Task: estimate the HSE06 result for a nitrogen dopant on an oxygen site complexed with a scandium dopant on a hafnium site in hafnium zirconate [Pc, #7] (polar orthorhombic phase, Hf and Zr in alternate (001) planes, charge +1, spin 1/2, on the O site with 2 Hf and 1 Zr at a mean 2.11 Å, about C1 symmetry, nucleus: Hf with 7 O at 2.08 to 2.29 Å, 3.1 Å from the atom with the most spin) (remark: the isotropic part lacks core polarization).
Answer: ¹⁷⁷Hf principal hyperfine coupling constant (smallest in magnitude) 23.1 MHz, ¹⁷⁷Hf HFC principal value Aii (second largest in magnitude) 23.2 MHz and hafnium-177 hyperfine interaction tensor eigenvalue farthest from zero 30.4 MHz

Q: What does HSE06 give for a lead dopant on a hafnium site in monoclinic hafnium(IV) oxide (charge +1, spin 1/2, about C1 symmetry, nucleus: Hf with 7 O at 2.04 to 2.21 Å, 2.14 Å from the atom with the most spin) (remark: the isotropic part lacks core polarization)?
A: The ¹⁷⁷Hf principal hyperfine coupling constant (smallest in magnitude) is -17.3 MHz, the ¹⁷⁷Hf HFC principal value Aii (second largest in magnitude) is -18.5 MHz and the hafnium-177 hyperfine interaction tensor eigenvalue farthest from zero is -20.2 MHz.